Simulation summary

Q: What does BEEF-vdW give for Be2Zn2TeS3 (Cm)?
A: The mean electron effective mass is 0.22 m_e.

Task: estimate the PBEsol result for CsTlK2S2 (Pmn21, orthorhombic).
Answer: mean electron effective mass 0.69 m_e

Task: estimate the HSE06 result for Mg6Te5Se (C2/m, monoclinic) (remark: doubtful).
Answer: mean electron effective mass 0.23 m_e

Task: estimate the rSCAN result for CsPbIBr2 (Cmc21).
Answer: mean electron effective mass 0.57 m_e

Q: What does HSE06+D3 give for a free-standing 2D crystal of RhClI2 (C2/m, monoclinic) (1 layer) (remark: doubtful)?
A: The mean electron effective mass is 1.73 m_e.

Task: estimate the r2SCAN+rVV10 result for LaAgSeTe (R-3m, rhombohedral).
Answer: mean electron effective mass 0.64 m_e

Q: What does BLYP+D3 give for AlPS4 (C2/m, monoclinic)?
A: The mean electron effective mass is 0.61 m_e.

Q: What does N12 give for MgHgZn6SeSTe6 (Cm, monoclinic)?
A: The mean electron effective mass is 0.11 m_e.

Q: What does optB86b-vdW give for KNaBeGeCl6 (R3)?
A: The mean electron effective mass is 1.21 m_e.

Task: estimate the PBEsol result for RbLiSnCl6 (P312, trigonal).
Answer: mean electron effective mass 0.96 m_e

Task: estimate the HSE12 result for AgNCO (P21/m, monoclinic).
Answer: mean electron effective mass 1.53 m_e

Task: estimate the r2SCAN+D3(BJ) result for Bi2Sb4STe8 (Cm).
Answer: mean electron effective mass 0.13 m_e

Task: estimate the PBEsol result for CsAgS3 (C2/c, monoclinic).
Answer: mean electron effective mass 0.41 m_e

Task: estimate the LDA result for AgAlSiSe4 (I-4, tetragonal).
Answer: mean electron effective mass 0.19 m_e

Q: What does r2SCAN give for In2SbAsS6Se2 (P1) (remark: doubtful: two programs disagree under PBEsol)?
A: The mean electron effective mass is 0.94 m_e.

Task: estimate the r2SCAN+rVV10 result for a free-standing 2D crystal of HfZrS2Se2 (C2/m, monoclinic) (2 layers) (remark: doubtful: the result may have an error that comes from the set-up or the analysis).
Answer: mean electron effective mass 0.46 m_e

Q: What does WC give for ordered AlP0.2Sb0.8 (Imm2, orthorhombic)?
A: The mean electron effective mass is 0.40 m_e.

Q: What does r2SCAN give for Sr3ZnTaNbO9 (P3m1)?
A: The mean electron effective mass is 0.85 m_e.

Q: What does r2SCAN give for ordered Mg0.75Zn0.25Te (Cm, monoclinic)?
A: The mean electron effective mass is 0.21 m_e.

Task: estimate the vdW-DF3-opt1 result for Hf2TiSiC4 (P3m1, trigonal).
Answer: mean electron effective mass 0.50 m_e

Task: estimate the MS1 result for In8Te2Se3S3 (Cm, monoclinic).
Answer: mean electron effective mass 0.13 m_e

Task: estimate the r2SCAN result for BaSrMgAs2 (Cmc21, orthorhombic).
Answer: mean electron effective mass 0.36 m_e

Task: estimate the r2SCAN+D3(BJ) result for HfSHBr (R3m, rhombohedral).
Answer: mean electron effective mass 0.77 m_e

Task: estimate the optB88-vdW result for a free-standing 2D crystal of HfPt4S4Se6 (Cm, monoclinic) (1 layer).
Answer: mean electron effective mass 0.55 m_e

Task: estimate the r2SCAN result for Al2Si2S5O (Cm, monoclinic) (remark: doubtful).
Answer: mean electron effective mass 0.45 m_e

Task: estimate the rev-vdW-DF2 result for CaMgP2Te3Se3 (P1) (remark: doubtful).
Answer: mean electron effective mass 0.59 m_e

Task: estimate the rVV10 result for a free-standing 2D crystal of TiSnPtSe6 (P312, trigonal) (1 layer) (remark: doubtful: the gap is so narrow that the bands may be inverted).
Answer: mean electron effective mass 0.59 m_e

Task: estimate the HSE06 result for Ba5SrS5O (Cm, monoclinic) (remark: doubtful).
Answer: mean electron effective mass 0.49 m_e

Q: What does TASK give for a free-standing 2D crystal of PH4Br (P4/nmm, tetragonal) (3 layers)?
A: The mean electron effective mass is 0.86 m_e.

Task: estimate the r2SCAN+D3(BJ) result for InAlO3 (Cmc21, orthorhombic).
Answer: mean electron effective mass 0.32 m_e

Task: estimate the PBEsol result for Cu2Ga4P2SeS3 (C2, monoclinic).
Answer: mean electron effective mass 0.10 m_e

Task: estimate the PBEsol result for Rb2AgAuH6 (I4/mmm).
Answer: mean electron effective mass 0.37 m_e